the reaction 2 Ni(iPr-dad)2(g) + SiCl4(g) → Ni2Si(s) + 4 CH3CN(g) + 10 C2H4(g) + 4 HCN(g) + 2 H2(g) + 4 HCl(g) (iPr-dad: 1,4-diisopropyl-1,4-diazabutadiene) was studied in ωB97M(2) with measured sublimation enthalpies and rev-vdW-DF2's formation energy of the solid (remark: the same calculation in ωB97M-V missed its lab check), where its enthalpy change of the reaction at 298 K equals 15.96 eV. the reaction Ti(C6H6)2(g) + 1/2 [AlCl3]2(g) + 3/2 H2(g) → TiAl(s) + 2 C6H6(g) + 3 HCl(g) was studied in ωB97M-V with measured sublimation enthalpies and rev-vdW-DF2's formation energy of the solid (remark: this method missed its lab check), where its enthalpy change of the reaction at 298 K equals 2.18 eV. Within ωB97M-V with measured sublimation enthalpies, the reaction Mo(acac)3(g) + 3/4 NH3(g) → Mo(s) + 3 CH3CHO(g) + 21/8 C2H4(g) + 3/4 HCN(g) + 3 CO(g) (acac: acetylacetonate) (remark: this method missed its lab check) is found to have an enthalpy change of the reaction at 298 K of 6.70 eV. the reaction Rh(CH2CHCHCH2)Cp(g) + 19 O3(g) → Rh(s) + 9 CO2(g) + 9/2 H2(g) + 19 O2(g) + H2O(g) was studied in ωB97M(2) with measured sublimation enthalpies (remark: the same calculation in ωB97M-V missed its lab check), where its enthalpy change of the reaction at 298 K equals -76.08 eV. Within ωB97M(2) with measured sublimation enthalpies and rev-vdW-DF2's formation energy of the solid, the reaction 3 Ir(CH2CHCH2)(CO)3(g) + 10 SiH3Cl(g) → Ir3Si5(s) + 3 CH3CHCH2(g) + 5 SiCl2(g) + 9 CO(g) + 27/2 H2(g) (remark: the same calculation in ωB97M-V missed its lab check) is found to have an enthalpy change of the reaction at 298 K of 5.71 eV. Within ωB97M-V with measured sublimation enthalpies and rev-vdW-DF2's formation energy of the solid, the reaction 3 Mo(CO)6(g) + SiH3CH3(g) → Mo3Si(s) + 18 CO(g) + H2(g) + CH4(g) (remark: this method missed its lab check) is found to have an enthalpy change of the reaction at 298 K of 4.89 eV. the reaction Ta(CH3O)5(g) + 2 SiCl4(g) → TaSi2(s) + 5 CO(g) + 7/2 H2(g) + 8 HCl(g) was studied in CCSD(T) with measured sublimation enthalpies and rev-vdW-DF2's formation energy of the solid, where its enthalpy change of the reaction at 298 K equals 13.05 eV. the reaction 5 AlH3(N(CH3)3)(g) + TiF4(g) → Al3Ti(s) + 2 AlHF2(g) + 5 N(CH3)3(g) + 13/2 H2(g) was studied in ωB97M-V with measured sublimation enthalpies and rev-vdW-DF2's formation energy of the solid (remark: this method missed its lab check), where its enthalpy change of the reaction at 298 K equals -0.51 eV.